| Compound | System | Theory | Bader partial charge on the reacting Ru atom in the transition-state structure [e] | Bader partial charge on the reacting C atom in the transition-state structure [e] | Bader partial charge on the reacting H atom in the transition-state structure [e] |
|---|---|---|---|---|---|
| clean (0001) facet of Ru | reaction Hf(NEtMe)4 → C12H31HfN4* + H* (by C-H scission; Hf(NEtMe)4 = tetrakis(ethylmethylamido)hafnium) at a full inhibitor layer of acetic acid (bound by AcOH → C2H3O2* + ½ H2; 7.6 per nm²), less one molecule per cell,, 1.57 nm² periodic slab model | r2SCAN+rVV10 | 0.15 | -0.21 | -0.11 |